Computed values

half-Heusler GePtTi; HSE06; theoretical energy gap: 1.63 eV
As2BNi3Pd3 (No. 189); r2SCAN; G: 63 GPa; E: 169 GPa
GeMn2 (No. 164); PBE; density: 8.22 g cm⁻³; signed distance to the hull of all other phases (positive above): 53 meV atom⁻¹; energy of cohesion: 3.89 eV/atom; Fermi-level density of states: 0.68 per eV per atom
Hg2SI2 (P3m1); PBE; net spin moment: 0.00 Bohr magnetons per atom
O4RbScTi (No. 11); r2SCAN+rVV10; net spin moment: 0.00 Bohr magnetons per atom
Cr5CsSe8 (No. 12); r2SCAN; smallest principal value of the conduction-band effective mass tensor: 0.74 m₀; maximum directional electron effective mass: 6.50 m₀; m*_DOS,e: 1.75 m₀; interband spacing to the next-higher band at the electron band edge: 0.28 eV; minimum energy separation to the next conduction band for states near the CBM: 0.18 eV; effective hole mass mh* along the direction of smallest mass: 0.71 m₀
AgBaC3N3 (No. 11); r2SCAN; formation energy per atom: -0.15 eV/atom
D03 Fe3Si; r2SCAN; density: 7.31 g cm⁻³; signed distance to the hull of all other phases (positive above): -13 meV atom⁻¹; energy of cohesion: 4.87 eV/atom; Fermi-level density of states: 0.69 per eV per atom [lab value: density 7.15 g/cm³ (gupeiite)]
Sr2CrSbO6 (I4/m); PBEsol+DMFT at 600 K; magnetic-ion PDOS normalized to the total DOS at the poorer DMFT gap edge (0 when the gap is absent or determined by a wide band): 64 %; mean long-time local moment on chromium in dynamical mean-field theory: 2.9 μB
B2HfO6Sr (No. 163); r2SCAN; ion-clamped dielectric constant (r²SCAN): 3.12
CsNbO6U (No. 14); r2SCAN+U; density: 5.42 g cm⁻³; signed distance to the hull of all other phases (positive above): -24 meV atom⁻¹
Br3Cs7I8Sn2 (No. 123); HSE06; theoretical smallest valence-to-conduction band separation at the same k-point: 1.12 eV
CuMn3V4 (No. 229); r2SCAN; volume: 13.3 Å³ per atom
NNbO (No. 29); r2SCAN; formation energy per atom: -1.94 eV/atom
Ba4Ti3SiO12 (R-3m); r2SCAN; theoretical energy gap: 2.05 eV
BaCuNbSe4 (No. 5); r2SCAN+rVV10; density: 5.17 g cm⁻³; signed distance to the hull of all other phases (positive above): 7 meV atom⁻¹; energy of cohesion: 4.62 eV/atom
CaMnS2 (No. 129); r2SCAN; net spin moment: 0.00 Bohr magnetons per atom
half-Heusler YNiBi (F-43m), compare: mixture; PBE against the same mixture; E(compound) − E(competing-phase mixture) in DFT-PBE: -77 meV atom⁻¹
PaRbSe3 (No. 221); HSE06; theoretical smallest valence-to-conduction band separation at the same k-point: 1.60 eV
O7P2Tc (No. 15); r2SCAN; current spin polarization P (maximized over direction): 0.0 %; maximum altermagnetic spin splitting: 0.00 eV; mean altermagnetic spin-splitting energy ⟨ΔE⟩: 0.000 eV; energy by which the lowest altermagnetic ordering is favored over its best non-AM competitor: -9.6 meV per magnetic atom
WSb2O6 (Pc); HSE06; net spin moment: 0.00 Bohr magnetons per atom
H5K3Zn (No. 140); r2SCAN; net spin moment: 0.00 Bohr magnetons per atom
BaH8Ru (No. 119); the RPA on formation and cohesion (on PBE's orbitals); ΔEf^RPA: -0.22 eV/atom; RPA atomization energy per atom: 2.93 eV/atom
GdLuSc2Al4 (P4/mmm); r2SCAN; max. atomic moment: 7.26 μB; spontaneous magnetization: 0.50 T; spin polarization ratio at the Fermi energy (absolute value): 13 %; magnetic energy difference ΔE = E_other − EFM (lowest-energy other order): 2 meV per magnetic atom